Cs2PbSe3 [C2/m], at 1.5 GPa / DFT (PBEsol) / harmonic mean of the directional hole effective masses: 0.672 mₑ
trigonal LaBiSc2O6 [#156], P = 7.5 GPa / DFT (PBE) / harmonic mean of the directional hole effective masses: 1.731 mₑ
monoclinic KAu3S2 [#12], -1.5% (001) biaxial strain / DFT (PBE) (remark: doubtful) / harmonic mean of the directional hole effective masses: 0.348 mₑ
orthorhombic tridymite (silicon(IV) oxide) [#20], -4.5% uniaxial deformation along [010], cell otherwise fixed / DFT (PBE) (remark: doubtful) / harmonic mean of the directional hole effective masses: 2.215 mₑ
Ba3SnTi2O9 [P4/mmm] / r2SCAN meta-GGA (remark: doubtful) / harmonic mean of the directional hole effective masses: 1.386 mₑ
rhombohedral BiSbSe2Te [#160] / PBE+D3(BJ) / harmonic mean of the directional hole effective masses: 0.123 mₑ
trigonal Si6GeC5 [#157] / DFT (PBE) / harmonic mean of the directional hole effective masses: 0.531 mₑ
In5BN6 [R3] / r2SCAN meta-GGA / harmonic mean of the directional hole effective masses: 0.751 mₑ
trigonal lithium metaniobate, P = 3 GPa / DFT (PBEsol) (remark: doubtful) / harmonic mean of the directional hole effective masses: 1.775 mₑ
orthorhombic digallium tetrachloride (GaCl2) [#52], +3% (001) biaxial strain, out-of-plane dimension fixed / DFT (PBE) / harmonic mean of the directional hole effective masses: 2.131 mₑ
monoclinic Cu2InGaO4 [#12], P = 7.5 GPa / r2SCAN meta-GGA (remark: doubtful) / harmonic mean of the directional hole effective masses: 2.804 mₑ
tetragonal Li6SiWO8 [#111] / r2SCAN meta-GGA / harmonic mean of the directional hole effective masses: 4.257 mₑ
tetragonal KNa2LiO2 [#107] / DFT (PBEsol) / harmonic mean of the directional hole effective masses: 2.528 mₑ
Sr2MgSn2O7 [P-421m] / LAK (remark: doubtful) / harmonic mean of the directional hole effective masses: 1.445 mₑ
27R-carborundum [#160], +2% (0001) biaxial strain / r2SCAN meta-GGA / harmonic mean of the directional hole effective masses: 0.506 mₑ / strain energy: 15.27 meV atom⁻¹ / average in-plane stress (tensile positive): 11.50 GPa [lab value: unstrained SiC (4H, P63mc): hole mass 1 m_e (300 K)]
ringwoodite (dimagnesium silicate), shear strain of +5.4% between the [001] and [110] directions / DFT (PBE) / harmonic mean of the directional hole effective masses: 2.032 mₑ / strain energy: 11.05 meV atom⁻¹ / shear stress: 6.748 GPa
monoclinic scandium orthoaluminate (ScAlO3) [#15] / PW91 / harmonic mean of the directional hole effective masses: 0.945 mₑ / ΔE (vs. R-3c phase): -0.10 meV atom⁻¹
tetragonal BaCaHf2O6 [#99] / DFT (PBE) / harmonic mean of the directional hole effective masses: 1.775 mₑ
cubic cadmium aluminum sulfide (CdAl2S4) [#227], lattice fixed to that of ZnAl2S4 / DFT (PBEsol) / harmonic mean of the directional hole effective masses: 0.590 mₑ
trigonal WSSe [#156], uniaxial strain ∥ [11-20]: -0.75% / PBE+D3(BJ) / harmonic mean of the directional hole effective masses: 0.745 mₑ
rhombohedral KHgBr3 [#161] / LAK (remark: doubtful) / harmonic mean of the directional hole effective masses: 0.833 mₑ
hexagonal dirubidium telluride (Rb2Te) [#194], P = 6 GPa / revPBE+D3(BJ) / harmonic mean of the directional hole effective masses: 0.404 mₑ
glaserite-type K3NaSe2O8, uniaxial strain ∥ [1-100]: -3% / DFT-LDA (remark: doubtful) / harmonic mean of the directional hole effective masses: 3.049 mₑ
rhombohedral lithium indate (LiInO2) [#166] / r2SCAN meta-GGA (remark: doubtful) / harmonic mean of the directional hole effective masses: 1.797 mₑ